We ran DFT-LDA on Mn2SrP2 (P-3m1) (remark: doubtful: it includes the strain energy of another functional's geometry) and found that its formation energy is -0.64 eV/atom. When CsTiI2Cl (P4/mmm) is calculated with RPBE (remark: doubtful: it includes the strain energy of another functional's geometry), the formation energy is -1.10 eV/atom. When Zn substituting for Al (site 3 of 3) in GaAl3N3P (P3m1) (16.7% Zn) is calculated with DFT (PBE), the lattice constant a is 3.274 Å, the lattice constant c is 11.17 Å, the mean distance from the doped site to its 3 nearest neighbours is 1.968 Å and the change in volume per atom is 1.046 %. We ran DFT (PBEsol) on LuNi2B2C (I4/mmm) (remark: doubtful: it includes the strain energy of another functional's geometry) and found that its formation energy is -0.55 eV/atom.